Calculated properties

DFT-r2SCAN run on interstitial N at an asymmetric Σ75 (3 -4 0)/(2 -11 10) GB in fcc Cu, 52.2°, ML-potential energy ranking 12 of 90 (1 = lowest energy), solute loading 1.04 atoms per nm² finished: shortest N-Cu distance = 1.94 Å, Bader charge of the N solute = -1.23 e, Voronoi volume of the N solute = 7.9 Å³